{"compound": "LiLaO2", "space_group": "P21/c", "system": "at 300 K", "method": "r2SCAN meta-GGA", "a-axis lattice thermal conductivity of a single 100 nm grain [W/m·K]": 2.1, "lattice contribution to the thermal conductivity along b within one grain of size 100 nm [W/m·K]": 2.0, "c-axis lattice thermal conductivity of a single 100 nm grain [W/m·K]": 2.2}
{"compound": "Mg2ZrO4", "space_group": "C2/m, monoclinic", "system": "at 600 K", "method": "r2SCAN meta-GGA", "a-axis lattice thermal conductivity of a single 100 nm grain [W/m·K]": 2.8, "lattice contribution to the thermal conductivity along b within one grain of size 100 nm [W/m·K]": 5.8, "c-axis lattice thermal conductivity of a single 100 nm grain [W/m·K]": 3.6}